Computed values

Calculations on C2GaNb (P63mc, No. 186) with PET-OMAD-S (machine-learned potential) (remark: without LO-TO splitting) yield a highest Γ-point phonon frequency of 795 cm-1.
With EAM (force field), we obtain for Co2Fe5Ni2Pd (P4/mmm, No. 123) (remark: doubtful: it relaxed to a cell whose proportions differ from the given one's by over 8%; without LO-TO splitting) a highest Γ-point phonon frequency of 275 cm-1.
Calculations on Br3Cl3Rb2Te (R3m, No. 160) with PBEsol (remark: without LO-TO splitting) yield a highest Γ-point phonon frequency of 257 cm-1.
Calculations on hexagonal Li3P (+1% biaxial strain in the (11-20) plane) with PBE (remark: without LO-TO splitting) yield a highest Γ-point phonon frequency of 469 cm-1.
With r2SCAN, we obtain for N5Sc3Y2 (Immm, No. 71) (remark: without LO-TO splitting) a highest Γ-point phonon frequency of 641 cm-1.
With PBE+U, we obtain for AlCu2O4Sc (P-3m1, No. 164) (remark: without LO-TO splitting) a highest Γ-point phonon frequency of 728 cm-1.
With PBEsol, we obtain for Ba2O6PbTi (Fm-3m, No. 225) (remark: without LO-TO splitting) a highest Γ-point phonon frequency of 721 cm-1.
Calculations on omeiite (OsAs2) (Pnnm) (+1.5% biaxial strain in the (010) plane) with MACE-MPA-0 (machine-learned potential) (remark: without LO-TO splitting) yield a highest Γ-point phonon frequency of 289 cm-1.
Calculations on N2TaTi (P-6, No. 174) with PET-OMat-S (machine-learned potential) (remark: without LO-TO splitting) yield a highest Γ-point phonon frequency of 686 cm-1.
With Stillinger-Weber (force field), we obtain for Cd3HgS2Se2 (Pmm2, No. 25) (remark: without LO-TO splitting) a highest Γ-point phonon frequency of 368 cm-1.
Calculations on ordered Zr0.5Ti0.5Si (Pmmm, No. 47) with PET-OMAD-S (machine-learned potential) (remark: without LO-TO splitting) yield a highest Γ-point phonon frequency of 367 cm-1.
Calculations on NaO3Sb (P4/mbm, No. 127) with PBE (remark: doubtful; without LO-TO splitting) yield a highest Γ-point phonon frequency of 678 cm-1.
Calculations on ordered Mg0.25Zn0.75O (Cm, No. 8) (+2.4% biaxial strain in the (100) plane) with rigid-ion Morse (force field) (remark: without LO-TO splitting) yield a highest Γ-point phonon frequency of 637 cm-1.
Calculations on a sheet of Mo2SeS3 (-1.6% biaxial strain in its plane) with CHGNet 0.3.0 (machine-learned potential) (remark: without LO-TO splitting) yield a highest Γ-point phonon frequency of 399 cm-1.
Calculations on AlInO3 (R3c, No. 161) (on the lattice of ScInO3) with PBEsol (remark: without LO-TO splitting) yield a highest Γ-point phonon frequency of 547 cm-1.
With PBEsol, we obtain for SrInBi (P63/mmc) (remark: without LO-TO splitting) a highest Γ-point phonon frequency of 139 cm-1.